Computed values

cyclo[C(C)CHCHCHCH] surface species on iridium (111); RPBE//rev-vdW-DF2 (remark: the same calculation in rev-vdW-DF2 missed its lab check); E_f (vs. CH4(g), H2(g)) 7.98 eV
a-HfO2/a-In3GaZn2O8 interface with a nearby oxygen vacancy, z = 2.9 Å into a-In3GaZn2O8 (z = 0 at interface 1), bonding neighbors: 2 Ga, 2 In, E_F = 0 at the a-In3GaZn2O8 VBM, O2 molecules as chemical potential reference; HISS (remark: one site in one model; not checked against measurements); E_f (q = 0) 3.95 eV
substitutional Cl at the O site in a-InGaZnO with In:Ga:Zn = 1:1:4, on a fourfold O site with Zn (1.97, 1.97 Å) and In (2.08, 2.48 Å) neighbors in the pristine host, Fermi energy at the conduction band edge, with respect to ½Cl2 and ½O2; HISS (remark: a learned potential made the glass; not checked against measurements; one site in one model; includes a lasting rearrangement of the glass); E_f (q = +1) 1.48 eV; E_f (q = -1) 2.76 eV
atomic N adsorbed on Co/Si-terminated CoSi(100) precovered with 15.4 Si per nm², 1.17 nm² cell; r²SCAN+rVV10//rev-vdW-DF2 (remark: the same calculation in rev-vdW-DF2 missed its lab check on clean surfaces; the surface itself rearranges; the slab's lower magnetic state isn't used); E_f (vs. NH3(g), H2(g)) -0.63 eV
O at an interstitial site in amorphous In-Zn oxide (In:Zn = 1:3 at. ratio), at a site where it rests at charge 0 as a peroxide ion, with O bonded to Zn at 2.08 Å, In at 2.27 Å, and O bonded to Zn at 2.02 Å, Zn at 2.02 Å, Zn at 2.05 Å, Fermi level at the conduction band minimum, against ½O2; r²SCAN (remark: a learned potential made the glass; not checked against measurements, and a related check on crystals missed; one site in one model; includes a lasting rearrangement of the glass); E_f (q = -2) -0.10 eV
C2 adsorbed on NiAl(110) exposing both Al and Ni atoms; optB88-vdW//rev-vdW-DF2 (remark: the same calculation in rev-vdW-DF2 missed its lab check); E_f (vs. CH4(g), H2(g)) 3.68 eV
CH2CC adsorbed on the Rh(211) surface; r²SCAN+rVV10//rev-vdW-DF2 (remark: the same calculation in rev-vdW-DF2 missed its lab check; the slab's lower magnetic state isn't used); E_f (vs. CH4(g), H2(g)) 2.72 eV
CH3C(CH2)(CH3)NH2 adsorbed on the Mo(110) surface; r²SCAN+rVV10//rev-vdW-DF2 (remark: the same calculation in rev-vdW-DF2 missed its lab check); E_f [CH4(g)/NH3(g)/H2(g) reference] 1.61 eV
atomic O coadsorbed with 5.9 preadsorbed C2H5 per nm² on Ru(10-15), A = 1.35 nm²; optB88-vdW//rev-vdW-DF2 (remark: the same calculation in rev-vdW-DF2 missed its lab check on clean surfaces; the layer rearranges into a lower form than its reference; the search may have missed a lower arrangement of the layer); E_f (vs. H2O(g), H2(g)) -0.42 eV; change in E_ads with respect to the pristine surface (positive = less strongly bound) 0.41 eV
EtCp adsorbed on Ni/Si-terminated NiSi(010) (axes b < a < c); RPBE//rev-vdW-DF2 (remark: the same calculation in rev-vdW-DF2 missed its lab check); E_f (vs. CH4(g), H2(g)) 7.49 eV
SiI2N(C(CH3)(NCH3))(CH3) adsorbed on Ni-terminated δ-Ni2Si(100) (axes b < a < c); r²SCAN+rVV10//rev-vdW-DF2 (remark: the same calculation in rev-vdW-DF2 missed its lab check; some starts fell apart, so it may be short-lived); formation energy relative to CH4(g), NH3(g), SiH4(g), HI(g) and H2(g) -0.06 eV
F on O's site in amorphous In-Ga oxide (In:Ga = 1:1), at an O site originally bonded to Ga at 1.83 Å, In at 2.09 Å, In at 2.10 Å, Fermi level at the conduction band minimum, against ½F2 and ½O2; HISS (remark: a learned potential made the glass; not checked against measurements; one site in one model); E_f (q = +1) -0.15 eV